Computed values

compound  case  functional  remark  result
amorphous gallium zinc oxide with an atomic Ga:Zn ratio of 2:1  O atom (bonded to 3 Ga at 1.88 to 1.94 Å), quenched structure 6, no defects  r2SCAN  such values missed their lab check; a learned potential made the glass  ¹⁷O C_Q 5.99 MHz; ηQ 0.36
amorphous indium zinc oxide with an atomic In:Zn ratio of 2:1  O atom (bonded to 3 In and 1 Zn; 3.95 Å from the defect) at interstitial H (charge +1; as a hydroxyl; nearest metals Zn at 2.3 Å, In at 2.6 Å, In at 2.7 Å, In at 2.7 Å and In at 2.8 Å)  LAK on r2SCAN geometries  such values missed their lab check; a learned potential made the glass; the structure isn't a minimum in HSE06  ¹⁷O C_Q 2.65 MHz
amorphous indium zinc oxide with an atomic In:Zn ratio of 5:1  O atom (bonded to 3 In and 1 Zn; 3.86 Å from the defect) at interstitial H (charge +1; as a hydroxyl; nearest metals Zn at 2.5 Å, In at 2.6 Å, In at 2.7 Å, In at 2.9 Å and In at 3.1 Å)  LAK on r2SCAN geometries  such values missed their lab check; a learned potential made the glass  ¹⁷O C_Q -2.89 MHz
amorphous indium gallium zinc oxide with an atomic ratio of In:Ga:Zn = 10:1:1  O atom (bonded to 3 In; 3.04 Å from the defect) at an O vacancy (charge +2; the missing O was bonded to 4 In; nearest metals In at 2.3 Å, In at 2.5 Å, In at 2.5 Å, In at 3.1 Å and In at 3.6 Å)  r2SCAN  such values missed their lab check; a learned potential made the glass  ¹⁷O C_Q 4.60 MHz; ηQ 0.84
amorphous indium gallium zinc oxide with an atomic ratio of In:Ga:Zn = 3:2:1  O atom (bonded to 1 In and 2 Ga; 3.55 Å from the defect) at interstitial H (charge +1; as a hydroxyl; nearest metals Ga at 2.2 Å, Ga at 2.4 Å, Zn at 2.5 Å, In at 3.0 Å and In at 3.0 Å)  r2SCAN  such values missed their lab check; a learned potential made the glass  ¹⁷O C_Q 5.89 MHz; ηQ 0.21
amorphous gallium zinc oxide with an atomic Ga:Zn ratio of 5:1  O atom (bonded to 3 Ga; 2.56 Å from the defect) at interstitial H (charge -1; as H on metal; nearest metals Ga at 1.7 Å, Zn at 1.7 Å, Ga at 3.0 Å, Ga at 3.1 Å and Ga at 3.2 Å)  LAK on r2SCAN geometries  such values missed their lab check; a learned potential made the glass; usually not the lowest form at this charge; includes a lasting rearrangement of the glass  ¹⁷O C_Q 4.76 MHz
amorphous indium gallium zinc oxide with an atomic ratio of In:Ga:Zn = 2:3:1  O atom (bonded to 1 In, 1 Ga and 1 Zn; 3.43 Å from the defect) at an O vacancy (charge +2; the missing O was bonded to 1 In and 2 Ga; nearest metals Ga at 2.4 Å, In at 2.5 Å, Ga at 3.4 Å, In at 3.4 Å and Ga at 3.4 Å)  HSE06 on r2SCAN geometries  such values missed their lab check; a learned potential made the glass; includes a lasting rearrangement of the glass  ¹⁷O C_Q 4.99 MHz
amorphous indium zinc oxide with an atomic In:Zn ratio of 1:5  O atom (bonded to 4 Zn; 1.89 Å from the defect) at an O vacancy (charge +2; the missing O was bonded to 4 Zn; nearest metals Zn at 1.7 Å, Zn at 2.4 Å, Zn at 2.7 Å, Zn at 2.9 Å and In at 3.1 Å)  LAK on r2SCAN geometries  such values missed their lab check; a learned potential made the glass; includes a lasting rearrangement of the glass  ¹⁷O C_Q 2.87 MHz
amorphous indium gallium oxide with an atomic In:Ga ratio of 2:1  O atom (bonded to 2 In and 1 Ga; 3.52 Å from the defect) at an O vacancy holding one H (charge +1; as H on metal; the missing O was bonded to 3 In and 1 Ga; nearest metals In at 2.2 Å, In at 2.2 Å, In at 2.2 Å, Ga at 2.3 Å and Ga at 4.0 Å)  HSE06 on r2SCAN geometries  such values missed their lab check; a learned potential made the glass  ¹⁷O C_Q 5.31 MHz
amorphous indium gallium zinc oxide with an atomic ratio of In:Ga:Zn = 3:1:1  O atom (bonded to 1 In, 1 Ga and 1 Zn; 2.92 Å from the defect) at an O vacancy with one H 3.9 Å away (charge +1; as H on metal; the missing O was bonded to 1 In and 3 Zn; the metals nearest to the vacant site are Zn at 2.0 Å, Zn at 2.1 Å, Zn at 2.4 Å, In at 2.5 Å and In at 3.0 Å)  LAK on r2SCAN geometries  such values missed their lab check; a learned potential made the glass  ¹⁷O C_Q 4.24 MHz
amorphous In-Ga oxide (In:Ga = 1:5)  O atom (bonded to 1 In and 2 Ga; 1.95 Å from the defect) at interstitial H (charge +1; as a hydroxyl; nearest metals Ga at 2.4 Å, Ga at 2.6 Å, Ga at 2.9 Å, Ga at 2.9 Å and In at 3.1 Å)  LAK on r2SCAN geometries  such values missed their lab check; a learned potential made the glass; includes a lasting rearrangement of the glass; the sign means little, as η is near 1  ¹⁷O C_Q -4.02 MHz
amorphous In-Ga-Zn oxide (In:Ga:Zn = 4:2:3)  O atom (bonded to 3 In and 1 Zn; to 3 In without the defect; 3.03 Å from the defect) at an O vacancy with one H 3.7 Å away (charge -1; as H on metal; the missing O was bonded to 1 In, 1 Ga and 2 Zn; the metals nearest to the vacant site are Zn at 1.6 Å, In at 2.0 Å, In at 2.2 Å, Zn at 2.3 Å and Ga at 3.0 Å)  LAK on r2SCAN geometries  such values missed their lab check; a learned potential made the glass; it may ionize in a larger cell; metals trap two of the electrons, and in HSE06 such forms are almost never as stable as charge +1  ¹⁷O C_Q 3.30 MHz